crystal & symmetry & case & method & result \\
\hline
tetragonal O₆Sr₂TiZr & I4/m & - & PBEsol & lattice constant a 5.618 Å; lattice constant c 8.085 Å; density 5.340 g/cm³; mean distance to the nearest neighbour 2.099 Å; shortest distance from Ti to another atom 1.960 Å \\
monoclinic Al₂In₂P₃Sb & Pm & - & PBEsol & energy of formation -0.22 eV/atom \\
BiSbSe₃ & - & two-dimensional crystal & PBE+D3(BJ) & electron affinity 4.93 eV \\
Sb3Ga3N4As2 & P3m1 & - & r2SCAN & density of states within about 0.4 eV of the Fermi level 0.269 states/eV per atom \\